First-principles data

crystal; space group; system; functional; remark; result
Zn_2/1T-HfS2 (monolayer); -; most favorable lying-down configuration; r2SCAN+rVV10; -; "minimum Zn–Zn distance within the cluster 2.50 Å; nearest-neighbor distance to a surface S atom 2.59 Å; net Bader charge of the cluster 0.67 e; net Hirshfeld spin moment of the cluster 0.0 μB; E_adh (vs. isolated cluster at its as-adsorbed geometry, positive if bound) 0.78 eV"
reaction Ni(CH2CHCH2)(Cp)* → Ni(cyclo[CCHCHCHCH])(CH2CHCH2)* + H* on Si-terminated NiSi2(111) precovered with 5.2 CH3 per nm²; -; surface cell area 1.15 nm²; harmonic transition-state theory on RPBE//rev-vdW-DF2; "only an estimate, as no saddle converged; may be too fast, as any rise to the separated fragments isn't counted"; log10 of the probability of reaction per impinging gas molecule at 300 °C, provided the layer does not block it -25.4
SiO2 (amorphous, OH surface density 4.1/nm²); -; "etch step (*O)SiF3 + HF(g) + iPrOH(g) → *OH + CH3(CH(CH3)(OH))(g) + SiF4(g) (HF breaking the last Si-O back bond, with iPrOH as the proton's relay; once the site has reacted with 2 HF), initial coordination shell of the reacting Si: 3 F at 1.56, 1.57 and 1.57 Å plus 1 O at 1.60 Å, scissile bond 1.60 Å, supercell area 1.45 nm²"; r2SCAN+rVV10; "one patch of a glass that a learned potential made; one site of one small amorphous model; the surface is metastable, as it has a lower form"; "calculated pre-reaction bandgap of the thin slab with surface states 6.43 eV; calculated E_g (thin slab with surface states, after the step, any gaseous product desorbed) 6.44 eV"
the reaction MoBr4* + Si* → MoBr3* + SiBr* on Si-terminated hexagonal MoSi2(10-11); -; -; optB88-vdW//rev-vdW-DF2; "the same calculation in rev-vdW-DF2 missed its lab check; the surface itself rearranges; a much lower path may exist; further bonds break past the saddle"; reaction barrier referenced to the separately adsorbed reactants 1.47 eV
CH3 adsorbed on Al-terminated θ-CuAl2(001) precovered with 2.2 Me-amd per nm²; -; 1.83 nm² cell, Me-amd: N,N'-dimethylacetamidinate; rev-vdW-DF2; "this method missed its lab check on clean surfaces; the layer has a lower arrangement that the search missed"; energy of adsorption (negative = exothermic) -2.35 eV
diamond cubic Si; Fd-3m; Pt on Si's site next to interstitial C, net spin 0 μB at charge 0 and 1 μB at charge -1, in a metastable form at charge -1; HISS + one-dimensional multiphonon theory with HSE06 coupling; "the same atoms are lower as another defect; the spin is unsure; from an extrapolated curve; other routes probably dominate; such values missed their lab check badly, and real capture can be far faster"; electron capture cross-section σ_n at 300 K via direct multiphonon emission, defect charge q = 0 before capture 4.7e-21 cm²
bare h-La2O3(0001); -; "C atom (bonded to 3 H and Si; one of 3 alike) of intact adsorbed SiMe3Cl, areal coverage of 0.83 per square nanometer"; r2SCAN ΔSCF on r2SCAN+rVV10 geometries; "not checked against measurements; at best metastable, as a reacted form is lower"; C 1s ΔE_i, initial-state part, relative to C bonded to 3 H and Si in gaseous TMCS 0.40 eV
an extra Ag atom in amorphous SiOCN with 11% H; -; charge +1, mean over cells; DFT-r2SCAN; the glass is a bond-switching model; "Bader charge of silver (Ag) at the beginning of the diffusion hop 0.69 e; total spin magnetic moment at the initial NEB endpoint 0.0 μB; minimum Ag–neighbour separation at the beginning of the migration path 2.33 Å; deformation energy of the glass, initial site of the hop 0.38 eV"
wurtzite GaN; -; complex of lithium on the gallium site and boron on the gallium site, charge -2, C1 symmetry, local vibrational mode: the 2nd highest of 8 found about its light atoms; DFT-r2SCAN; "further local modes may be missing; may lie within the host's longitudinal optical band"; "mode frequency (harmonic) 771 cm^-1; harmonic wavenumber ν̃ after ¹¹B → ¹⁰B isotope substitution of the defect boron atom 781 cm^-1; harmonic vibrational frequency with one ¹⁴N atom 1.55 Å from the defect's B replaced by ¹⁵N 765 cm^-1"
InAl3As4; P-43m; Ir on In's site, an ordered alloy, with the pure elements as reservoirs; r2SCAN with HSE06 band edges; not checked against measurements; "ΔH_f (E_F = E_VBM + E_g/2) 2.60 eV; q minimizing the formation energy E_f(q) at E_F = E_g/2 above the VBM 0.00 e"
α-Al2O3; R-3c; rhodium at an interstitial site, charge +1, spin 1, about S6 symmetry, nucleus: Al with 6 O at 1.83 to 2.06 Å, 2.84 Å from the atom with the most spin, mean of 6 alike; PBEsol on HSE06 geometries; -; "quadrupole coupling constant C_Q(²⁷Al) 1.96 MHz; local spin population from Voronoi analysis -0.002 electrons"
vacuum-separated HfO2 (100) slab containing 6 cation planes and constructed from the non-centrosymmetric orthorhombic structure (space group Pca2_1); -; polar axis [001], bare (1×2) slab, 2 Sc on Hf sites and 1 oxygen vacancy per 51 Å², dopants in the topmost cation layer; LDA on r2SCAN+rVV10 geometries; "the same calculation in r2SCAN+rVV10 missed its lab check; the doped film is only metastable with the dopants in the middle; includes a rearrangement of a face with the dopants in the middle"; E_seg relative to the middle of the film (negative means favorable) -0.761 eV per Sc